Relaxed structures from a DFT study of Mn on Ga's site next to a vacancy of Ga in GaN (P63mc)

They can include metastable forms, forms that only their symmetry keeps from distorting, and reference structures, such as a clean host or a free molecule. Many lattices were held, and may come from another functional. Learned potentials proposed many of the starting structures, and made any amorphous part.

A supercell with the defect (76 Ga, 1 Mn and 78 N atoms, charge +2, net moment 5 μB), relaxed in HSE06:
155
Lattice="11.1438 -2.7574 5.1846 -1.592 -8.2721 10.3692 6.3679 -5.5148 -10.3692" pbc="T T T"
N 7.959 -6.448 -8.404
Ga 6.366 -7.362 -7.761
N 6.362 -7.359 -5.804
N 9.548 -7.356 -5.822
N 12.723 -7.353 -5.825
N 4.767 -4.6 -5.814
Ga 6.355 -9.198 -5.22
Ga 4.772 -6.433 -5.179
Ga 7.961 -6.442 -5.179
Ga 11.132 -6.432 -5.183
N 6.27 -9.228 -3.205
N 9.524 -9.192 -3.23
N 12.728 -9.192 -3.228
N 15.916 -9.206 -3.218
N 7.947 -6.45 -3.227
N 4.773 -6.425 -3.228
N 11.135 -6.437 -3.232
N 3.178 -3.67 -3.23
N 6.367 -3.676 -3.237
Mn 4.778 -10.098 -2.564
Ga 7.969 -10.136 -2.587
Ga 11.135 -10.113 -2.596
Ga 14.312 -10.121 -2.591
Ga 9.547 -7.353 -2.587
Ga 12.718 -7.356 -2.586
Ga 15.868 -7.385 -2.579
Ga 6.35 -7.32 -2.575
Ga 4.774 -4.578 -2.593
Ga 7.955 -4.595 -2.596
N 4.777 -9.924 -0.892
N 6.586 -12.995 -0.711
N 7.965 -10.109 -0.646
N 11.144 -10.109 -0.641
N 14.328 -10.117 -0.628
N 9.553 -7.35 -0.637
N 12.736 -7.354 -0.636
N 3.176 -7.337 -0.637
N 6.377 -7.336 -0.639
N 4.78 -4.594 -0.641
N 7.962 -4.589 -0.643
N 11.146 -4.599 -0.643
N 3.189 -1.845 -0.638
Ga 14.345 -11.953 -0.038
Ga 8.012 -11.921 0.029
Ga 11.16 -11.941 -0.002
Ga 6.415 -9.164 -0.02
Ga 9.567 -9.179 0.002
Ga 12.734 -9.19 -0.002
Ga 4.778 -6.424 0.005
Ga 7.974 -6.418 0.002
Ga 11.146 -6.433 0.001
Ga 14.322 -6.429 0.003
Ga 3.189 -3.687 0.002
Ga 6.37 -3.674 -0.001
Ga 9.557 -3.681 -0.013
Ga 1.585 -0.981 0.031
N 3.196 -9.197 1.916
N 6.363 -9.196 1.916
N 9.565 -3.667 1.942
N 9.554 -14.704 1.954
N 14.428 -11.984 1.979
N 7.978 -11.947 1.961
N 11.176 -11.947 1.954
N 9.553 -9.195 1.952
N 12.745 -9.206 1.953
N 1.59 -6.435 1.959
N 4.779 -6.434 1.951
N 7.966 -6.43 1.952
N 11.146 -6.436 1.955
N 3.186 -3.682 1.956
N 6.372 -3.676 1.954
N 4.78 -11.958 2.217
Ga 6.424 -12.902 2.608
Ga 9.574 -12.872 2.598
Ga 12.733 -12.893 2.599
Ga 4.779 -10.063 2.602
Ga 7.961 -10.107 2.596
Ga 11.146 -10.108 2.597
Ga 14.34 -10.077 2.609
Ga 9.554 -7.354 2.593
Ga 12.737 -7.353 2.592
Ga 3.187 -7.347 2.582
Ga 6.372 -7.346 2.583
Ga 1.593 -4.595 2.591
Ga 4.78 -4.596 2.594
Ga 7.963 -4.592 2.59
Ga 11.144 -4.6 2.589
Ga 3.195 -1.85 2.597
Ga 6.362 -1.844 2.59
N 14.113 -15.752 4.474
N 9.555 -12.866 4.547
N 12.733 -12.865 4.54
N 1.596 -10.107 4.541
N 4.775 -10.102 4.55
N 7.953 -10.11 4.543
N 11.142 -10.108 4.547
N 3.184 -7.357 4.534
N 6.365 -7.361 4.535
N 9.549 -7.357 4.547
N 12.737 -7.352 4.545
N 4.772 -4.597 4.548
N 7.953 -4.604 4.545
N 11.143 -4.606 4.547
N 6.375 -12.876 4.557
N 1.584 -4.591 4.556
Ga 12.687 -14.679 5.214
Ga 4.776 -11.948 5.179
Ga 7.963 -11.945 5.189
Ga 11.131 -11.937 5.189
Ga 14.285 -11.922 5.166
Ga 3.18 -9.188 5.19
Ga 6.369 -9.19 5.192
Ga 9.546 -9.194 5.181
Ga 12.723 -9.18 5.19
Ga 1.601 -6.435 5.168
Ga 4.777 -6.437 5.178
Ga 7.953 -6.446 5.178
Ga 11.143 -6.449 5.183
Ga 3.184 -3.676 5.182
Ga 6.363 -3.679 5.185
Ga 9.556 -3.739 5.215
N 12.726 -14.704 7.145
N 7.958 -11.952 7.142
N 11.148 -11.95 7.14
N 3.178 -9.19 7.14
N 6.367 -9.192 7.146
N 9.549 -9.198 7.137
N 1.596 -6.432 7.123
N 4.775 -6.434 7.135
N 7.955 -6.437 7.135
N 11.145 -6.435 7.14
Ga 0.018 -7.351 7.738
Ga 9.549 -7.358 7.748
Ga 9.551 -12.872 7.774
Ga 12.738 -12.866 7.778
Ga 1.587 -10.106 7.776
Ga 4.772 -10.112 7.773
Ga 7.958 -10.113 7.776
Ga 11.141 -10.111 7.775
Ga 3.192 -7.357 7.775
Ga 6.365 -7.354 7.772
N 4.775 -10.109 9.727
N 7.966 -10.105 9.745
N 11.138 -10.105 9.744
N 3.202 -7.35 9.731
N 9.553 -7.355 9.711
N 6.381 -7.348 9.739
Ga 9.552 -9.177 10.334
Ga 11.142 -11.955 10.356
Ga 3.187 -9.193 10.369
Ga 6.36 -9.192 10.355
N 11.132 -11.939 12.311
N 6.367 -9.188 12.31
N 9.553 -9.103 12.374
Ga 7.943 -10.109 12.923

A supercell with the defect (76 Ga, 1 Mn and 78 N atoms, charge +2, net moment 1 μB), relaxed in HSE06:
155
Lattice="11.1438 -2.7574 5.1846 -1.592 -8.2721 10.3692 6.3679 -5.5148 -10.3692" pbc="T T T"
N 7.968 -6.45 -8.416
Ga 6.369 -7.362 -7.771
N 4.786 -4.587 -5.863
N 6.371 -7.353 -5.823
N 12.764 -7.351 -5.824
N 9.563 -7.35 -5.825
Ga 6.365 -9.19 -5.186
Ga 9.557 -9.188 -5.184
Ga 4.777 -6.436 -5.197
Ga 7.967 -6.439 -5.194
Ga 11.153 -6.433 -5.184
N 6.361 -9.193 -3.217
N 9.551 -9.19 -3.232
N 12.735 -9.194 -3.229
N 15.913 -9.207 -3.23
N 4.777 -6.425 -3.246
N 7.961 -6.431 -3.242
N 11.145 -6.435 -3.233
N 3.187 -3.676 -3.234
N 6.367 -3.683 -3.23
Ga 4.776 -10.124 -2.629
Ga 7.966 -10.106 -2.604
Ga 11.14 -10.108 -2.589
Ga 14.315 -10.122 -2.586
Ga 9.549 -7.352 -2.597
Ga 12.721 -7.364 -2.589
Ga 15.876 -7.378 -2.613
Ga 6.366 -7.342 -2.609
Ga 4.772 -4.595 -2.589
Ga 7.959 -4.599 -2.587
N 3.201 -7.363 -0.652
N 6.357 -7.361 -0.653
N 6.27 -12.831 -0.614
N 4.777 -10.201 -0.588
N 7.96 -10.112 -0.65
N 11.141 -10.11 -0.637
N 14.327 -10.111 -0.636
N 9.548 -7.353 -0.641
N 12.739 -7.352 -0.64
N 4.774 -4.593 -0.638
N 7.955 -4.6 -0.636
N 11.139 -4.597 -0.637
N 3.173 -1.825 -0.638
Mn 4.776 -11.963 0.024
Ga 7.967 -11.922 0.008
Ga 11.135 -11.945 -0.001
Ga 14.325 -11.948 0
Ga 6.384 -9.191 -0.036
Ga 9.558 -9.186 -0.001
Ga 12.734 -9.191 -0.001
Ga 4.778 -6.429 -0.003
Ga 7.958 -6.436 -0.003
Ga 11.142 -6.437 -0.002
Ga 14.328 -6.437 0.002
Ga 3.183 -3.677 0.001
Ga 6.367 -3.674 -0.002
Ga 9.547 -3.68 -0.002
Ga 1.577 -0.953 0.015
N 4.776 -12.134 1.696
N 7.964 -11.951 1.949
N 2.972 -9.064 1.882
N 6.577 -9.065 1.884
N 9.559 -14.709 1.954
N 14.334 -11.953 1.968
N 11.142 -11.949 1.951
N 9.562 -9.193 1.954
N 12.74 -9.192 1.951
N 1.591 -6.426 1.953
N 4.779 -6.421 1.955
N 7.967 -6.423 1.954
N 11.145 -6.437 1.953
N 3.184 -3.678 1.954
N 6.372 -3.673 1.953
N 9.558 -3.67 1.963
Ga 6.411 -12.894 2.572
Ga 9.566 -12.879 2.593
Ga 12.73 -12.868 2.577
Ga 8.006 -10.138 2.624
Ga 11.157 -10.111 2.593
Ga 14.334 -10.102 2.577
Ga 9.555 -7.353 2.594
Ga 12.737 -7.355 2.589
Ga 3.194 -7.29 2.623
Ga 6.363 -7.289 2.623
Ga 1.589 -4.585 2.595
Ga 4.779 -4.579 2.595
Ga 7.963 -4.583 2.59
Ga 11.143 -4.606 2.59
Ga 3.199 -1.848 2.594
Ga 6.374 -1.841 2.589
N 6.36 -12.862 4.507
N 9.551 -12.868 4.543
N 12.734 -12.87 4.532
N 11.153 -10.112 4.547
N 9.552 -7.354 4.547
N 12.743 -7.358 4.543
N 4.783 -4.59 4.548
N 7.974 -4.575 4.546
N 11.146 -4.605 4.545
N 14.427 -15.587 4.57
N 1.584 -10.111 4.555
N 7.971 -10.113 4.555
N 3.185 -7.335 4.559
N 6.373 -7.332 4.557
N 1.592 -4.589 4.552
N 4.779 -10.097 4.805
Ga 14.312 -11.95 5.147
Ga 12.728 -14.68 5.191
Ga 4.778 -11.991 5.191
Ga 7.959 -11.952 5.186
Ga 11.138 -11.945 5.184
Ga 3.136 -9.156 5.198
Ga 6.423 -9.153 5.201
Ga 9.569 -9.188 5.192
Ga 12.746 -9.194 5.181
Ga 1.582 -6.422 5.188
Ga 4.779 -6.42 5.206
Ga 7.975 -6.42 5.192
Ga 11.149 -6.45 5.185
Ga 6.373 -3.674 5.19
Ga 9.572 -3.707 5.201
N 12.732 -14.708 7.131
N 7.952 -11.952 7.134
N 11.132 -11.951 7.138
N 3.175 -9.186 7.149
N 6.374 -9.185 7.149
N 9.554 -9.193 7.143
N 7.958 -6.436 7.141
N 11.142 -6.434 7.138
N 1.581 -6.436 7.151
N 4.771 -6.433 7.152
Ga -0.015 -7.351 7.739
Ga 9.539 -12.872 7.778
Ga 12.69 -12.895 7.807
Ga 1.589 -10.113 7.778
Ga 4.776 -10.109 7.772
Ga 7.963 -10.115 7.778
Ga 11.146 -10.111 7.776
Ga 9.551 -7.353 7.776
Ga 3.18 -7.35 7.782
Ga 6.366 -7.348 7.787
N 4.772 -10.108 9.728
N 7.956 -10.115 9.731
N 11.146 -10.112 9.732
N 3.155 -7.352 9.735
N 6.36 -7.352 9.742
N 9.55 -7.349 9.732
Ga 9.549 -9.19 10.341
Ga 11.128 -11.947 10.371
Ga 3.183 -9.193 10.37
Ga 6.366 -9.194 10.364
N 11.14 -11.945 12.334
N 6.379 -9.196 12.331
N 9.553 -9.189 12.304
Ga 7.976 -10.106 12.92
